Within DD-RSH-CAM, a substitutional Bi impurity at the Cd site (BiCd) in cadmium telluride CdTe is found to have a distance between Bi and its nearest neighbor Te in the +1 charge state of 2.96 angstrom, a Bi dopant offset from the lattice site at q = +1 of 0.15 angstrom, a distance between Bi and its nearest neighbor Te in the 0 charge state of 2.94 angstrom and a Bi dopant offset from the lattice site at q = 0 of 1.01 angstrom.